According to ωB97X-D3(BJ), gaseous HfCp2Br2⁻ (doublet, anion of: dibromobis(cyclopentadienyl)hafnium) has a θ(Cp-Hf-Cp) of 134 °. At the HSE06 level, the Cu(Ge) defect in argutite (germanium dioxide) (charge -1, spin 1, about D2h symmetry, nucleus: Ge with 6 O at 1.84 to 1.92 Å, 2.85 Å from the atom with the most spin, mean of 2 alike) shows an e²qQ/h of ⁷³Ge of -24.3 MHz, a η of 0.50, a spin density integrated over the atom's Voronoi cell of -0.001 electrons, an atomic s spin population ρ_s (PAW sphere) of -0.003 electrons and an integrated p spin density inside the atomic PAW sphere of -0.001 electrons. At the B2GP-PLYP-D3(BJ)//ωB97X-D3(BJ) level, gaseous V(OH)3 (name: trihydroxovanadium) (remark: not checked against measurements) shows a vertical ionization energy of 8.18 eV, an IP_ad of 7.39 eV, a vertical first electron affinity of 0.27 eV, an adiabatic EA of 0.88 eV and a vertical photodetachment energy of the anion of 1.47 eV. At the PBEsol level, rutile TiO2 with 4 In for Ti and 4 Sb for Ti in 8 formula units (lowest arrangement found, stress-free, space group P-421m, the ideal rutile cell's axes a ≤ b, single domain at 0 K and fixed strain) (remark: the same calculation in r2SCAN+rVV10 missed its lab check; the gap is narrow, which makes responses unsure; undoped rutile TiO2 comes out much too soft) shows a secant permittivity along b between ±1 MV/cm of 15.0, a field-induced polarization along b at 1 MV/cm of 1.24 μC cm⁻² and a W_st (1 MV/cm, E ∥ b) of 0.62 J/cm³. According to ωB97M-V/SMD//B3LYP-D4 with 12 explicit outer waters, the aqueous binding of C6H4O2²⁻ to [Zn(H2O)6]²⁺ yielding [Zn(C6H4O2)(H2O)4] + 2 H2O (ligand, in any protonation state: catecholate) (remark: this method missed its lab check; the method's mean absolute error on like measurements is 1.8 log units) has a log10 of the stability constant at 25 °C of 13.0 and a standard Gibbs energy of reaction (Δ_rG°) at 25 °C of -74.4 kJ mol⁻¹. At the RPBE on rescaled rev-vdW-DF2 geometries level, F in place of one Al atom 2.8 Å below the Al-terminated RuAl(100) surface (remark: the same calculation in rev-vdW-DF2 missed its lab check on pure metals) shows an E_f(F_Al) vs. HF(g) − 0.5 H2(g) and solid Al of 5.87 eV and an E_seg (vs. equivalent site 5.8 Å deep, negative when this site is preferred) of -0.20 eV. According to LAK ΔSCF on r2SCAN geometries, a Zn atom (with a share of the trapped electrons; neighbours O at 2.01 and 2.12 Å; nearest metal Zn at 2.44 Å; 1.78 Å from the defect) at an O vacancy (charge 0; the missing O was bonded to 1 Ga and 2 Zn; nearest metals Zn at 1.8 Å, Zn at 2.4 Å, Ga at 3.5 Å, Zn at 3.6 Å and Zn at 3.6 Å) in amorphous InGaZnO4 (remark: not checked against measurements; a learned potential made the glass; it may ionize in a larger cell; includes a lasting rearrangement of the glass) has a Zn 2p core-level binding energy shift relative to the Zn average in the defect-free film of -0.15 eV. At the r2SCAN level, an In atom (with a share of the trapped electrons; neighbours O at 2.07, 2.10 and 2.19 Å; nearest metal In at 2.98 Å; 1.69 Å from the defect) at an O vacancy (charge 0; the missing O was bonded to 4 In; nearest metals In at 1.7 Å, In at 1.9 Å, In at 2.4 Å, In at 2.7 Å and In at 3.5 Å) in amorphous oxide with a metal composition of In:Ga:Zn = 4:1:1 (remark: a learned potential made the glass) shows a gain ΔN_s in sphere-integrated s-state occupation, referenced to the same atom in the defect-free system of 0.14. At the optB88-vdW//r2SCAN+rVV10 level, the reaction MoOF4 → MoOF4* (between the inhibitors) at a full inhibitor layer of butanethiol (bound by BuSH → C4H9S* + ½ H2; 5.6 per nm²), less one molecule per cell, on bare TiN(100) surface (simulation cell cross-section 1.78 nm²) (remark: not checked against measurements; the reference layer relaxed to a lower form; the top may be a constrained point on the way into the layer) shows a transition-state energy relative to the separated reactants of -0.41 eV. According to r2SCAN+rVV10, a freestanding (11-20)-oriented film of wurtzite ZnO (P63mc, 10 cation layers thick) (1 NH3(ads) per side per cell, cell area 29 Å²) (remark: not checked against measurements) has a ⟨M–NH3⟩ bond length for surface NH3 on 1 metal center of 2.05 angstrom, a mean Bader charge of surface μ_1-NH3 of 0.09 e, a mean d(M–O_3c) at the surface of 1.92 angstrom and an average Bader charge of 3-fold coordinated surface O of -1.25 e. At the r2SCAN+rVV10 level, Al_6 cluster adsorbed on Ir(111) (no chemical reaction with the support) (remark: this method missed its lab check) shows an energy of the heaped or upright form less the flat-lying form of 2.03 eV. According to RPBE, Si-site S at the symmetric tilt grain boundary with (114) boundary plane and [1-10] tilt axis in C11b WSi2 (1 solute atom per 0.82 nm²) (remark: not checked against measurements) has a segregation energy at the most stable site, relative to a substitutional site in bulk WSi2 (negative = favorable segregation) of -1.37 eV.